Calculated properties

Calculations on Cu2NiPd3 in P-3m1, trigonal with PBEsol yield a cell volume per atom of 13.0 Å³ per atom.
With r2SCAN+rVV10, we obtain for a (113)-oriented surface of I2K2Rb in P4/nmm, tetragonal a work function of 1.93 eV.
Calculations on a (101)-oriented surface of Ag3S4Sb in I-42m, tetragonal with r2SCAN+rVV10 (remark: perhaps lowered by a distortion) yield a surface energy γ of 0.37 J/m2.
With r2SCAN, we obtain for Co4Pt3Sb in R-3m, rhombohedral a total magnetic moment per atom of 0.00 μB/atom.
Calculations on As3Nb4 in Cmcm, orthorhombic with r2SCAN yield a G of 84 GPa and an E-modulus of 217 GPa.
With r2SCAN+U, we obtain for Cr16O23 in C2 a ρ_calc of 5.15 g/cm³ and an E_compound − E_competing phases of 44 meV per atom.
Calculations on Lu2O5Zn2 in R-3m, rhombohedral with r2SCAN yield a ρ_calc of 8.06 g/cm³, an E_compound − E_competing phases of 199 meV per atom and a cohesive energy of 5.54 eV per atom.
With r2SCAN, we obtain for Ga5TiO4 in C2/m a total magnetic moment per atom of 0.00 μB/atom.
With r2SCAN+U, we obtain for O4Ti3 in Pmmm, orthorhombic a highest magnetic moment on any atom of 0.85 μB, a Js of 0.00 T and an energy by which FM order is favored over the best competing order of -181 meV per magnetic atom.
With r2SCAN+rVV10, we obtain for Ti2MoAs5 in C2/m a ρ_calc of 6.94 g/cm³, an E_compound − E_competing phases of 31 meV per atom, a cohesive energy of 4.53 eV per atom and a density of states at the Fermi energy of 0.22 per eV per atom.
With r2SCAN, we obtain for CRuW2 in P-3m1, trigonal a computed band gap of 0.00 eV.
Calculations on a (0001)-oriented surface of CsF13Zr3 in P-3m1, trigonal with r2SCAN yield a VBM depth below vacuum of 8.60 eV.
With r2SCAN+rVV10, we obtain for AgAu2P5Ti in C2/m, monoclinic a total magnetic moment per atom of 0.00 μB/atom.
With r2SCAN+U, we obtain for FeHfNiO5 in Pmmn, orthorhombic a total magnetic moment per atom of 0.00 μB/atom.
Calculations on ScTi3O6 in Ia-3 (u: 4.3, double counting: following, bands: r2scan, kelvin: 600) with r2SCAN+DMFT at 600 K with U = 4.3 eV, paramagnetic yield a charge gap of the paramagnetic DMFT solution of 0.0 eV, a largest PM-state long-lived site magnetic moment along one axis calculated with DMFT of 0.90 μB and a largest instantaneous local magnetic moment along one axis from DMFT of 1.32 μB.
With r2SCAN+U, we obtain for CaO6Ti2Y in Pc, monoclinic an incompressibility of 185 GPa.